Ca2GeB2O7 (P-42_1m) by HSE06 → high-frequency dielectric constant ε_∞ 3.01, refr. index 1.74, linear birefringence 0.032, R (below E_g) 0.072, electronic dipole polarizability 12.1 Å³ per formula unit
BiScS3 (P2_1/m), negative charge carriers (e⁻) by HSE06 + spin-orbit coupling → Seebeck coefficient α for a doping density of 1e+18/cm³ at 600 K -601 μV/K, Seebeck coefficient α for a doping density of 1e+19/cm³ at 600 K -403 μV/K, Seebeck coefficient α for a doping density of 1e+20/cm³ at 600 K -210 μV/K, Seebeck coefficient α for a doping density of 1e+21/cm³ at 600 K -38 μV/K
CuFeO(PO4) (Pnma) by r²SCAN+U → wavenumber shift per unit pressure of the highest-lying mode 4.2 cm-1/GPa, Grüneisen parameter γ_i of the highest-wavenumber mode 0.55, minimum Grüneisen coefficient of vibrational modes with wavenumbers of at least 50 cm-1 -6.1, bulk modulus (K) 146 GPa
Cu2FeSiSe4 (I-42m) by r²SCAN and PBEsol+U → high-frequency dielectric constant ε_∞ 10.5, ionic part of the relative permittivity 1.49, refr. index 3.23, linear birefringence 0.079, R (below E_g) 0.278, electronic dipole polarizability 30.5 Å³ per formula unit
MgRuO4 (P2_1/c) by r2SCAN (remark: may be too low, without LO-TO splitting) → phonon cut-off frequency ν_max 765 cm⁻¹
BaAg2SiTe2Se2 (C2), electrons by HSE06 + spin-orbit coupling → Seebeck coefficient α for a doping density of 1e+18/cm³ at room temperature -380 μV/K, Seebeck coefficient α for a doping density of 1e+19/cm³ at room temperature -191 μV/K, Seebeck coefficient α for a doping density of 1e+20/cm³ at room temperature -58 μV/K
Sr3BiAs (Pmmn) by HSE06 + spin-orbit coupling → number density of carriers of each sign without doping at 600 K 5.3e+15 per cm³, number density of carriers of each sign without doping at 900 K 2.8e+17 per cm³
ordered Hg0.5Cd0.5Te0.5S0.5 (R3m), negative charge carriers (e⁻) by r²SCAN + spin-orbit coupling (remark: The undoped crystal's own electrons and holes change the coefficient by 10 μV/K or more up to 10¹⁹ per cm³ at 300 K, up to 10¹⁹ at 600 K and up to 10¹⁹ at 900 K, and the second set's often at heavier doping and lower temperature too. Those values hang on the gap, and on giving electrons and holes the same relaxation time. r2SCAN can close a real gap. HSE06 gives these bands a gap of 0.04 eV) → Seebeck coefficient α for a doping density of 1e+18/cm³ at 900 K -23 μV/K, Seebeck coefficient α for a doping density of 1e+19/cm³ at 900 K -50 μV/K, Seebeck coefficient α for a doping density of 1e+20/cm³ at 900 K -83 μV/K
ordered CdGeAs0.5P1.5 (C2), negative charge carriers (e⁻) by HSE06 + spin-orbit coupling → (PF/τ)_max (300 K) 9.0 ×10¹⁰ W/(m K² s), (PF/τ)_max (600 K) 34 ×10¹⁰ W/(m K² s), (PF/τ)_max (900 K) 67 ×10¹⁰ W/(m K² s)
BaYCuS3 (Cmcm), valence-band holes by HSE06 + spin-orbit coupling → Seebeck coefficient α for a doping density of 1e+18/cm³ at 900 K 713 μV/K, Seebeck coefficient α for a doping density of 1e+19/cm³ at 900 K 515 μV/K, Seebeck coefficient α for a doping density of 1e+20/cm³ at 900 K 321 μV/K, Seebeck coefficient α for a doping density of 1e+21/cm³ at 900 K 146 μV/K
θ-CuAl2 by r2SCAN → average on-site IFC (Cu) 136 N/m, average on-site IFC (Al) 89 N/m
Mg3Hf2ZrN6 (C2/m), valence-band holes by r²SCAN + spin-orbit coupling → Seebeck coefficient α for a doping density of 1e+18/cm³ at room temperature 566 μV/K, Seebeck coefficient α for a doping density of 1e+19/cm³ at room temperature 375 μV/K, Seebeck coefficient α for a doping density of 1e+20/cm³ at room temperature 215 μV/K, Seebeck coefficient α for a doping density of 1e+21/cm³ at room temperature 81 μV/K
BaNd2PtO5 (P4/mbm), 600 K by r2SCAN → ω at 50% κ_ph accumulation (100 nm grains) 75 cm⁻¹, ω at 90% κ_ph accumulation (100 nm grains) 406 cm⁻¹
CrW3S8 (P-6m2), 300 K by r²SCAN+rVV10 → ω at 50% κ_ph accumulation (100 nm grains) 113 cm⁻¹, ω at 90% κ_ph accumulation (100 nm grains) 161 cm⁻¹
Ba6PtS5 (C2/m), 300 K by r²SCAN+rVV10 → a-axis κ_ph within one 100 nm crystallite 2.0 W/mK, κ_L ∥ b (within one 100 nm grain) 1.8 W/mK, phonon thermal conductivity in the c direction inside one 100 nm grain 2.1 W/mK
RbPrS2 (R-3m), electrons by r²SCAN + spin-orbit coupling → Seebeck coefficient α for a doping density of 1e+18/cm³ at room temperature -536 μV/K, Seebeck coefficient α for a doping density of 1e+19/cm³ at room temperature -339 μV/K, Seebeck coefficient α for a doping density of 1e+20/cm³ at room temperature -156 μV/K, Seebeck coefficient α for a doping density of 1e+21/cm³ at room temperature -43 μV/K
Ba2WO5 (Pnma) by r2SCAN → rms displacement of Ba along the a axis at 298 K 0.098 Å, root-mean-square displacement of barium atoms along b at 298 K 0.089 Å, rms thermal displacement of Ba atoms parallel to c at 298 K 0.088 Å, rms displacement of W along the a axis at 298 K 0.071 Å, root-mean-square displacement of tungsten atoms along b at 298 K 0.072 Å, rms thermal displacement of W atoms parallel to c at 298 K 0.065 Å
CrMoO3 (R-3) by r²SCAN+U → rms vibrational amplitude of chromium along a single axis at T = 0 K 0.035 Å, rms vibrational amplitude of molybdenum along a single axis at T = 0 K 0.031 Å, rms vibrational amplitude of oxygen along a single axis at T = 0 K 0.050 Å
Zn(OH)F (Pnma), 300 K by r2SCAN → a-axis κ_ph within one 100 nm crystallite 2.9 W/mK, κ_L ∥ b (within one 100 nm grain) 4.5 W/mK, phonon thermal conductivity in the c direction inside one 100 nm grain 2.2 W/mK
CaMn(SeO4)2 (I-4m2) by r²SCAN+U → ΔE_f -1.57 eV/atom
chalcopyrite In0.5Al0.5As by r²SCAN+rVV10 and r²SCAN → effective e_33 along the optimum direction 0.03 C m⁻², maximum longitudinal piezoelectric strain constant 0.3 pC/N, highest piezoelectric d constant for shear deformation 0.9 pC/N, hydrostatic piezoelectric strain coefficient (magnitude) 0.0 pC/N, maximum longitudinal piezoelectric voltage coefficient 2.7 mV m/N, maximum thickness-mode electromechanical coupling coefficient k_t² 0.0 %
YScPt2Ga2 (P-3m1) by PBEsol + spin-orbit coupling → superconducting critical temperature T_c at μ* = 0.10 1.9 K, superconducting critical temperature T_c at μ* = 0.16 0.82 K
kravtsovite (PdAg2S) by HSE06 + spin-orbit coupling → S (undoped, τ ∝ 1/DOS, 300 K) 8 μV/K, S (undoped, τ ∝ 1/DOS, 600 K) 12 μV/K, S (undoped, τ ∝ 1/DOS, 900 K) 13 μV/K
ordered Mg0.25Zn0.75Se (I-42m) by r2SCAN → refractive index for light polarized perpendicular to the c axis 2.401, n_c 2.398